compound & system & method & remark & ionisation energy [eV] \\
\hline
HfSn$_{2}$S$_{4}$Se$_{2}$ & two-dimensional crystal, biaxial strain ε$_{∥}$ = +1.2% & PBEsol & doubtful & 6.5 \\